At the r2SCAN meta-GGA level, tetragonal TiIn$_{2}$ (I4/mmm) shows a ⟨v$_{F}$⟩ of 3.980 10⁵ m/s, a ħω_p (directional average) of 3.308 eV, an in-plane Drude plasma frequency of 3.515 eV, an ω$_{p}$ ∥ c of 2.849 eV, a (ρλ)_avg over directions of 23.43 10⁻¹⁶ Ω m² and a basal-plane resistivity scaling figure of merit (ρ$_{0λ}$) of 22.45 10⁻¹⁶ Ω m².

According to DFT (PBEsol), α-Zr (P6$_{3}$/mmc) (under uniaxial strain of +2.4% in the [11$\bar{2}$0] direction, other dimensions fixed) (remark: doubtful) has a ⟨v$_{F}$⟩ of 2.875 10⁵ m/s.